Simulation summary

Q: What does r2SCAN meta-GGA give for AuIrCa₆Sr₂ (space group Fm3̄m)?
A: The spectral position of the reflectivity minimum is 550 nm and the reflectivity at the bottom of the spectral dip is 47 %.

Q: What does r2SCAN+rVV10 shifted to the HSE06 gap give for FrICl₆ (space group R3̄m)?
A: The threshold energy for direct absorption of 1 per micrometer is 2.91 eV, the theoretical onset–gap separation (E_onset − E_gap) is 0.05 eV, the threshold energy for direct absorption of 10 per micrometer is 2.97 eV, the coefficient of direct absorption for 589 nm light is 0.00 per μm and the ideal solar cell efficiency for a 0.5 μm thick absorber with direct absorption only is 5.6 %.

Q: What does r2SCAN meta-GGA give for Co₂MnHf₈ (space group C2/m)?
A: The principal EFG component V_zz at the Mn site is 2.64 ×10²¹ V/m², the EFG asymmetry parameter η at the Mn site is 0.42, the Mn quadrupolar coupling magnitude is 21.1 MHz, the max. NQR freq. (Mn) is 6.13 MHz, the principal EFG component V_zz at the Co site is 4.58 ×10²¹ V/m² and the EFG asymmetry parameter η at the Co site is 0.76.

Task: estimate the r2SCAN meta-GGA result for GaCu₅Si (space group Cmcm).
Answer: orbital-resolved DOS at E_F for Cu 3d (eV⁻¹ per Cu atom) 0.088, orbital-resolved DOS at E_F for Ga 4s (eV⁻¹ per Ga atom) 0.051, orbital-resolved DOS at E_F for Ga 4p (eV⁻¹ per Ga atom) 0.45 and orbital-resolved DOS at E_F for Si 3p (eV⁻¹ per Si atom) 0.30

Q: What does r2SCAN meta-GGA give for CrAuS₂ (space group R3̄m)?
A: The electron DOS effective mass is 2.1 m₀, the conduction band effective density of states N_c at 300 K is 7.7e+19 cm^-3, the gap to the next-higher conduction band in the same spin channel is 0.54 eV, the hole effective mass is 0.68 m₀, the valence-band density-of-states effective mass is 1.1 m₀ and the VB effective density of states at 300 K is 3e+19 cm^-3.

Task: estimate the r2SCAN meta-GGA result for LiPrSn2 (space group Cmcm).
Answer: mean imaginary dielectric constant ε₂ due to interband transitions at wavelengths of 800 to 2500 nm 33

Task: estimate the r2SCAN meta-GGA result for EuPtIn (space group Pnma).
Answer: volume per atom 23.4 Å³ per atom

Task: estimate the r2SCAN meta-GGA result for IrLa₂Ge₃ (space group Pmm2).
Answer: ε_2^inter(0.5 eV) 58, ε_2^inter(0.75 eV) 36, ε_2^inter(1 eV) 30, ε_2^inter(1.25 eV) 23, ε_2^inter(1.5 eV) 20 and ε_2^inter(2 eV) 18